compound & space group & case & functional & remark & result \\
\hline
Ga2 Sc2 Se3 Te3 & P2/m & - & r2SCAN & - & electronic DOS in a window of about ±0.2 eV centered on the Fermi energy 0.174 states/eV per atom \\
BaMoSe3 & P63/mmc & - & LDA & - & electronic DOS in a window of about ±0.2 eV centered on the Fermi energy 0.451 states/eV per atom; spin polarization P close to the Fermi level 62.56 %; largest local spin magnetic moment μ_spin 1.363 μ_B \\
Hf3 S1 Se3 Te2 & Cm & -0.75% [010] uniaxial strain & LDA & - & electronic DOS in a window of about ±0.2 eV centered on the Fermi energy 0.115 states/eV per atom \\
In2 N1 Ti6 & P-3m1 & - & LDA & doubtful: the average over energy may be far from the value at the Fermi level itself, and can even change the other way & electronic DOS in a window of about ±0.2 eV centered on the Fermi energy 1.262 states/eV per atom \\
Al4 Cu1 Ir1 Ni4 & Cm & (100) in-plane biaxial strain of -1.5% & PBEsol & - & electronic DOS in a window of about ±0.2 eV centered on the Fermi energy 0.384 states/eV per atom; strain energy per atom 5.624 meV/atom; mean in-plane normal stress in the tension-positive convention -5.139 GPa \\
Au5 Bi1 Cu4 & P3m1 & - & r²SCAN+SOC & - & electronic DOS in a window of about ±0.2 eV centered on the Fermi energy 0.352 states/eV per atom \\
WRu2Pt & Amm2 & -3% biaxial strain in the (001) plane, other dimensions held & r2SCAN & - & electronic DOS in a window of about ±0.2 eV centered on the Fermi energy 0.675 states/eV per atom; strain energy per atom 63.81 meV/atom; mean in-plane normal stress in the tension-positive convention -25.12 GPa \\
S4 Sn3 Te2 & P3m1 & using the Zr3S4Te2 cell parameters & v2-sregTM & - & electronic DOS in a window of about ±0.2 eV centered on the Fermi energy 0.249 states/eV per atom \\
Co4 Cu4 Pt1 & I4/mmm & - & PBEsol & - & electronic DOS in a window of about ±0.2 eV centered on the Fermi energy 1.050 states/eV per atom; spin polarization P close to the Fermi level -68.12 %; largest local spin magnetic moment μ_spin 1.599 μ_B \\
Li1 Pd2 Pt1 & P4/mmm & - & PBEsol & - & electronic DOS in a window of about ±0.2 eV centered on the Fermi energy 0.781 states/eV per atom; average Fermi velocity 3.879 10⁵ m/s; G_VRH 65.31 GPa; E_Hill 173.2 GPa; C11 215.7 GPa; C12 123.2 GPa \\
Ba1 La1 Pt1 & P4/nmm & - & WC & doubtful & electronic DOS in a window of about ±0.2 eV centered on the Fermi energy 1.010 states/eV per atom \\
Au2 Bi1 In1 Pd1 & P3m1 & - & HSE06 & - & electronic DOS in a window of about ±0.2 eV centered on the Fermi energy 0.379 states/eV per atom \\